Simulation summary

[HISS] Nb5W in Cmmm, neutral W-on-Nb antisite (next to 8 Nb), 24-atom cell: N(E) within ~0.4 eV of E_F = 0.972 states/eV per atom
[rev-vdW-DF2+SOC] tetragonal Mn3Co3Ni4 in P4mm, No. 99, Au at the Ni position (site 4 of 4), Au doping level: 25%: N(E) within ~0.4 eV of E_F = 1.128 states/eV per atom, total spin magnetic moment of the cell = 17.45 Bohr magnetons, maximum local spin moment = 3.333 Bohr magnetons, largest magnitude of the atomic orbital moment μ_L = 0.090 Bohr magnetons
[r2SCAN] rhombohedral Sc2NiZn3 in R-3m, No. 166: N(E) within ~0.4 eV of E_F = 0.702 states/eV per atom
[r2SCAN] B2 NiMn in Pm-3m, No. 221, Au at the Ni position, substitution level 1/16: N(E) within ~0.4 eV of E_F = 0.504 states/eV per atom, spin polarization near the Fermi level = -39.62 %, total spin magnetic moment of the cell = 76.03 Bohr magnetons, maximum local spin moment = 3.883 Bohr magnetons
[rMS-RPBEl] orthorhombic VCrB2 in Amm2, No. 38, neutral vacant vanadium site, 28-site supercell: N(E) within ~0.4 eV of E_F = 0.402 states/eV per atom
[AM05] cubic Hf4Co7Ge6 in Im-3m, No. 229, Pb at the Ge position, substitution level 1/12: N(E) within ~0.4 eV of E_F = 0.545 states/eV per atom
[GAM] tetragonal Ca2Pt3CuGa4 in P-4m2, No. 115, Na at the Ca position, substitution level 1/8: N(E) within ~0.4 eV of E_F = 0.451 states/eV per atom
[LDA] trigonal In3Al3P5Sb in P3m1, No. 156: N(E) within ~0.4 eV of E_F = 0.092 states/eV per atom
[SOGGA11] tetragonal Mn2Fe5Ni7 in P4/mmm, No. 123, Co at the Ni position (site 1 of 4), Co doping level: 7.14%: N(E) within ~0.4 eV of E_F = 1.222 states/eV per atom, spin polarization near the Fermi level = -4.73 %, total spin magnetic moment of the cell = 31.39 Bohr magnetons, maximum local spin moment = 2.383 Bohr magnetons
[LDA] Ca3La2 in R-3m, neutral La-on-Ca antisite (next to 12 Ca), 35-atom cell: N(E) within ~0.4 eV of E_F = 1.408 states/eV per atom
[LDA] PuRh3 in Pm-3m, Sn substituting for Rh, 1 in 24: N(E) within ~0.4 eV of E_F = 2.099 states/eV per atom, spin polarization near the Fermi level = 68.48 %, total spin magnetic moment of the cell = 26.11 Bohr magnetons, maximum local spin moment = 3.827 Bohr magnetons
[r2SCAN] tetragonal FeIr3Rh12 in P4/mmm, No. 123: N(E) within ~0.4 eV of E_F = 1.140 states/eV per atom, spin polarization near the Fermi level = 3.42 %, maximum local spin moment = 3.413 Bohr magnetons
[r²SCAN+D3(BJ)-ATM] Sc2V2Ge2N in I4/mmm, Ga substituting for Ge, 1 in 10 (remark: doubtful: the cells may differ in a second way, such as a distortion that only some of them made, so their differences needn't come from the stated change): N(E) within ~0.4 eV of E_F = 0.730 states/eV per atom
[r2SCAN] orthorhombic Ti3NbMn4 in Pmmm, No. 47, vanadium at the Ti position (14-fold site), substitution level 1/12: N(E) within ~0.4 eV of E_F = 0.964 states/eV per atom
[r2SCAN] orthorhombic CaPdAl2Si in Fmm2, No. 42: N(E) within ~0.4 eV of E_F = 0.251 states/eV per atom, polycrystalline shear modulus in the Voigt-Reuss-Hill approximation = 54.03 GPa, Hill-averaged Young's modulus = 135.6 GPa, Poisson's ratio (Voigt–Reuss–Hill average) = 0.255, polycrystalline longitudinal sound velocity = 6.322 km s⁻¹, transverse acoustic velocity v_T in polycrystalline form = 3.628 km s⁻¹
[r2SCAN] monoclinic Pt10GeSi4 in C2/m, No. 12, Cu at the Pt position (next to 1 Ge, 6 Pt and 3 Si), Cu doping level: 5%: N(E) within ~0.4 eV of E_F = 0.248 states/eV per atom
[r2SCAN] rhombohedral CdGaBiTe in R3m, No. 160: N(E) within ~0.4 eV of E_F = 0.057 states/eV per atom
[MS-PBEl] rhombohedral AmSb (americium antimonide) in R-3m, No. 166, Cd at the Sb position, substitution level 1/14 (remark: doubtful): N(E) within ~0.4 eV of E_F = 2.633 states/eV per atom
[AM05] hexagonal ZrRhGa in P-62m, No. 189, Sc at the Zr position, Sc doping level: 16.7% (remark: doubtful: the cell's symmetry or starting geometry may have kept it from a lower structure): N(E) within ~0.4 eV of E_F = 0.630 states/eV per atom
[vdW-DF-cx] hexagonal TaW4N5 in P-6m2, No. 187: N(E) within ~0.4 eV of E_F = 0.445 states/eV per atom
[optB88-vdW] rhombohedral PtTe in R-3m, No. 166, Ru at the Pt position, substitution level 1/14: N(E) within ~0.4 eV of E_F = 0.513 states/eV per atom
[r2SCAN] gamma-pentaniobium trisilicide, Sb at the Nb position (8-fold site), substitution level 1/20: N(E) within ~0.4 eV of E_F = 0.658 states/eV per atom
[SG4] rhombohedral Sr2Pd3Ge in R-3m, No. 166, neutral Pd on the Ge site, 24-site supercell: N(E) within ~0.4 eV of E_F = 0.378 states/eV per atom
[r²SCAN+rVV10] tetragonal MnPd14Cu in P4/mmm, No. 123, Pt at the Pd position (site 4 of 5), substitution level 1/28: N(E) within ~0.4 eV of E_F = 1.140 states/eV per atom, spin polarization near the Fermi level = -11.97 %, total spin magnetic moment of the cell = 15.57 Bohr magnetons, maximum local spin moment = 4.228 Bohr magnetons
[LDA] V4MnAl in P4/mmm, Nb substituting for V (next to 4 Al, 1 Mn and 9 V), 1 in 16: N(E) within ~0.4 eV of E_F = 1.104 states/eV per atom
[MS0] orthorhombic Cu2CdSnSe2Te2 in Fmm2, No. 42, Ag at the Cu position, substitution level 1/8: N(E) within ~0.4 eV of E_F = 0.129 states/eV per atom
[HSE06] tetragonal SrRu2BGe2 in P4/mmm, No. 123, neutral vacant Sr site, 24-site supercell: N(E) within ~0.4 eV of E_F = 0.144 states/eV per atom
[PBEsol] tetragonal TiPtAu in I4mm, No. 107, neutral vacant Pt site, 27-site supercell (remark: doubtful: the average over energy may be far from the value at the Fermi level itself, and can even change the other way): N(E) within ~0.4 eV of E_F = 0.492 states/eV per atom
[HSE06] tetragonal NbVB in I4/mmm, No. 139: N(E) within ~0.4 eV of E_F = 0.354 states/eV per atom
[r2SCAN] Rh in Fm-3m, Sn substituting for Rh, 1 in 27: N(E) within ~0.4 eV of E_F = 1.365 states/eV per atom
[PBEsol] Ni5Ga2Sb in I4/mmm, neutral Sb-on-Ga antisite, 32-atom cell: N(E) within ~0.4 eV of E_F = 0.526 states/eV per atom
[r2SCAN] hexagonal Ag5Se in P-62m, No. 189, neutral vacant Ag site (next to 9 Ag and 3 Se), 36-site supercell: N(E) within ~0.4 eV of E_F = 0.207 states/eV per atom